First-principles data

YScB2O6 (space group R-3), neutral Y vacancy, 40-atom cell; PBEsol; theoretical maximum bandgap in the neighbourhood of the Fermi energy 4.117 eV; theoretical E_gap (HOMO-LUMO) 0.000 eV
CSi (space group #187), point defect In_Si (site 1 of 2), 1 in 18; LAK; theoretical maximum bandgap in the neighbourhood of the Fermi energy 1.653 eV; theoretical E_gap (HOMO-LUMO) 0.000 eV [expt.: CSi (4H, P63mc): band gap = 3.28 eV (p-type)]
ordered Zr0.5Ti0.5S2 (space group #164), point defect S_i^{0}, 24-atom cell; r2SCAN+D3(BJ)-ATM (remark: doubtful); theoretical maximum bandgap in the neighbourhood of the Fermi energy 0.463 eV
ordered SnGe1.5Si0.5N4 (space group #6), point defect v_Sn^{0} (site 2 of 2), 28-atom cell; PBE (remark: doubtful); theoretical maximum bandgap in the neighbourhood of the Fermi energy 0.410 eV